First-principles data

With HSE06, we obtain for the carbon interstitial (C_i) in the vicinity of the SiO2–4H-SiC(11-20) interface (6.4 Å into the 4H-SiC from interface 1, bonded to 1 C + 2 Si at charge +2, bonded to 1 C + 3 Si at charge -2) (remark: one site in one model) a net spin moment (charge state +1) of 1 μB, a length of the C atom's shortest bond, to C (charge state +1) of 1.308 Å, an intrinsic atomic orbital (IAO) charge of the C atom (charge state +1) of -0.49 e and a largest Hirshfeld spin of one atom, on C (charge state +1) of 0.31 μB. With HSE06, we obtain for an O vacancy with 2 N in place of 2 O beside it near the interface of amorphous Al2O3 on amorphous InGaZnO4 (1.2 Å into the amorphous Al2O3 from interface 1) (remark: one site in one model) a net spin moment (charge state +1) of 1 μB and a largest Hirshfeld spin of one atom, on N (charge state +1) of 0.80 μB. With HSE06, we obtain for N-for-O substitution with extra F near the interface of a-SiO2 capping a-InGaZnO4 (model 2) (1.5 Å into the a-InGaZnO4 from interface 1) (remark: one site in one model) a net spin moment (charge state 0) of 0.00 μB. With HSE06, we obtain for an adatom of Hf on free-standing monolayer 2H-WSe2 (remark: the same atoms are lower as another defect; the spin is unsure; such sites, shapes and spins missed their lab check) a net spin moment (charge -1) of 5 μB. With HSE06, we obtain for oxygen vacancy (V_O) in the vicinity of the SiO2/Si(001) interface (distance to interface 2 = 3.1 Å, in a-SiO2, Si coordination number 2) (remark: one site in one model; the defect moves or rebonds away from this site) a net spin moment (charge state +2) of 0.00 μB and a shortest distance across the vacancy, Si-Si (charge state +2) of 4.67 Å.